Q: What does HSE06 at r²SCAN's lattice give for a Ga-site vacancy paired with O incorporated on the P sublattice in cubic gallium(III) phosphide (charge -2, C3v symmetry) (remark: the cell may be too small)?
A: The mean distance from O to 3 Ga neighbours (for the defect's O, 64-site cell, one k-point) is 1.996 Å.

Q: What does HSE06 on r²SCAN geometries give for a Ga atom (bonded to 4 O at 1.85 to 1.87 Å) in a-Ga-Zn-O (cation ratio Ga:Zn = 5:1) (defect-free, quenched sample 8) (remark: such values missed their lab check; a learned potential made the glass)?
A: The quadrupole coupling C_Q of ⁷¹Ga is 11.8 MHz.

Task: estimate the RPBE on r²SCAN geometries result for Si diffusing by the vacancy mechanism in niobium(IV) carbide (space group Fm-3m) (on Nb's site, paired with a vacancy of Nb) (remark: the same calculation in r2SCAN missed its lab check; the ideal crystal is unstable in this method).
Answer: activation energy of diffusion at a fixed vacancy concentration 3.65 eV

Q: What does r²SCAN on r²SCAN+rVV10 geometries give for a free-standing (101) film of 8 cation layers cut from polar orthorhombic (Pca21) Hf0.5Zr0.5O2 (polar axis c, Hf and Zr in alternate planes, with 3 × (O added as a peroxide) on each face per 37 Å² cell) (remark: not checked against measurements)?
A: The energy of the crystal that it was cut from relative to the bulk monoclinic (P21/c) phase is 54.6 meV per cation and the vacuum level at the polarization's positive face minus that at its negative face is -1.91 eV.

Q: What does transition-state theory with Eckart tunneling on ωB97M-V//ωB97X-D3(BJ) give for the gas-phase ligand exchange SiH(CH3)3 + GeH4 → SiH2(CH3)2 + GeH3CH3 (remark: not checked against measurements)?
A: The log10 of the rate constant in cm³ molecule⁻¹ s⁻¹ (100 °C, high-pressure limit) is -59.4, the log10 of the rate constant in cm³ molecule⁻¹ s⁻¹ (200 °C, high-pressure limit) is -49.7, the log10 of the rate constant in cm³ molecule⁻¹ s⁻¹ (300 °C, high-pressure limit) is -43.4 and the log10 of the rate constant in cm³ molecule⁻¹ s⁻¹ (400 °C, high-pressure limit) is -38.9.

Task: estimate the HSE06 result for Al on Sn's site next to Sb on Sn's site in rutile SnO2 (space group P42/mnm) (charge +1, spin 1/2, about C1 symmetry, nucleus: Sb with 6 O at 1.99 to 2.02 Å, part of the defect, 4.14 Å from the atom with the most spin).
Answer: quadrupole coupling eQVzz/h of ¹²¹Sb -63.6 MHz, field-gradient asymmetry η 0.78 and net spin on the atom (in its Voronoi cell) 0.000 electrons

Q: What does ωB97M-V/SMD//B3LYP-D4 with no outer waters give for the [Sn(C2H6O7P2)(OH)(H2O)]⁻ anion in water (distorted seesaw, singlet, ligand bound by 2 phosphoryl O, protonated at alcohol O and phosphoryl O ×2; ligand, in any protonation state: 1-hydroxyethane-1,1-diphosphonate)?
A: The lowest Wiberg bond order from Sn to the ligand's phosphoryl O is 0.38, the highest Wiberg bond order from Sn to the ligand's phosphoryl O is 0.43, the Wiberg bond order from Sn to hydroxide is 0.51 and the Wiberg bond order from Sn to water is 0.15.

Q: What does r²SCAN ΔSCF give for a Ga atom (with a share of the trapped electrons; neighbours O at 1.87, 1.93 and 1.95 Å; nearest metal Ga at 2.49 Å; 1.63 Å from the defect) at an O vacancy (charge 0; the missing O was bonded to 2 Ga and 2 Zn; nearest metals Ga at 1.2 Å, Ga at 1.6 Å, Zn at 2.4 Å, Zn at 2.4 Å and Zn at 3.4 Å) in a-Ga-Zn-O (cation ratio Ga:Zn = 1:1) (remark: not checked against measurements; a learned potential made the glass)?
A: The core-level Ga 2p binding-energy shift (relative to its element's mean in the defect-free film) is -0.21 eV.